r2SCAN + Kubo-Greenwood on PBEsol geometries gives randomly distributed substitutional Nb on Al sites in RuAl [Pm-3m] (c = 2.8/100 per lattice site, or 6% relative to Al sites only, static ions, directional average) a residual resistivity of 12.6 μΩ cm and a residual resistivity per defect concentration of 4.5 μΩ cm per % of sites.

PBEsol + Kubo-Greenwood predicts that randomly distributed substitutional S on Al sites in Al3Sc [Pm-3m] (c = 2.9/100 per lattice site, or 4% relative to Al sites only, static ions, directional average) has a residual resistivity of 39.2 μΩ cm and a residual resistivity per defect concentration of 14 μΩ cm per % of sites.

LDA + Kubo-Greenwood on PBEsol geometries gives randomly distributed substitutional Nb on Al sites in CuAl2 [I4/mcm] (c = 11.9/100 per lattice site, or 18% relative to Al sites only, static ions, directional average) a residual resistivity of 119 μΩ cm and a residual resistivity per defect concentration of 10 μΩ cm per % of sites.